Compound; System; Method; Mean distance from N to 3 C neighbours (for the defect's N) [Å]
diamond (carbon); Mg_C-N_C associate, charge 0, Cs but nearly C3v symmetry; PBEsol at r2SCAN's lattice; 1.480